First-principles data

## Cs3La3Si2I4 in Cc, neutral Si vacancy (site 1 of 2), 24-atom cell
r²SCAN results
total spin magnetic moment of the cell: 2 μ_B
maximum spin magnetic moment on a single atom: 0.238 μ_B

## ordered ZnS0.5Se0.5 in P-4m2, neutral V_Zn, 32-atom cell
PBE+D3(BJ) results
remark: doubtful: the moment doesn't fit the electron count, so bands are partly filled on this k-mesh
total spin magnetic moment of the cell: 0.887 μ_B
maximum spin magnetic moment on a single atom: 0.138 μ_B